{"compound": "amorphous InGaZnO₄ quenched at 270 K/ps", "system": "Zn atom (neighbours O at 1.88, 1.95, 2.02 and 2.17 Å; nearest metal Ga at 2.83 Å), quenched, defect-free, sample ID 1", "method": "HSE06 ΔSCF on r2SCAN geometries", "remark": "not checked against measurements; a learned potential made the glass", "core-electron binding energy shift ΔCEBE of Zn 2p from the Zn mean in the defect-free film [eV]": 0.15}